Computed values

- diamond (C), Be–Mg defect pair (Be_{C}–Mg_{C}), charge -1, spin 1/2, about Cs symmetry, nucleus: C with 4 C at 1.53 to 1.55 Å, 2.37 Å from the atom with the most spin: PBEsol on HSE06 geometries isotropic ¹³C hyperfine coupling a 20.8 MHz, axial ¹³C hyperfine coupling b (A∥ = a + 2b) 3.65 MHz, net spin on the atom (in its Voronoi cell) 0.028 electrons
- 4H-SiC, Ti–N defect pair (Ti_{Si}–N_{i}), 4H polytype, charge 0, spin 1/2, on the quasi-cubic site of Si, about Cs symmetry, nucleus: C with 4 Si at 1.85 to 1.90 Å, 3.93 Å from the atom with the most spin, mean of 2 alike: r²SCAN on HSE06 geometries (remark: in a test radical the isotropic part was over 25% off the all-electron value) isotropic ¹³C hyperfine coupling a 14.2 MHz, axial ¹³C hyperfine coupling b (A∥ = a + 2b) 2.87 MHz